When MoH(CO)2 adsorbed on Mo(110) is calculated with rev-vdW-DF2, the total net Bader charge summed over the adsorbate atoms is -1.94 e, the adsorption-induced work function change at a coverage of one adsorbate per 1.12 nm² is -0.02 eV and the ω_max of the adsorbate (harmonic) is 1255 1/cm.